Computed values

* Be in P4_2/mnm: AM05 (remark: doubtful: it includes the strain energy of another functional's geometry) total energy relative to the hexagonal close-packed (A3) phase 54.36 meV/atom